[LAK on r²SCAN+rVV10 geometries] hexagonal 2H-WSe₂ (P63/mmc) with W sites 3.12% occupied by Re (5.0×10²⁰ dopants/cm³), bulk layered crystal, periodic array of neutral dopants, at the undoped r2SCAN+rVV10 lattice, site symmetry mm2, no spin-orbit coupling (remark: not checked against measurements; another form is close in energy, and other methods may prefer it): share of the conduction band edge on Re = 6.1 %, spin splitting of the conduction band edge (minority minus majority) = -0.080 eV